DFT results

According to hybrid DFT (HSE06), Zn migration by the interstitial mechanism in SiC in P63mc (4H, charge 0) has a migration barrier (within the (0 0 1) plane) of 0.85 eV.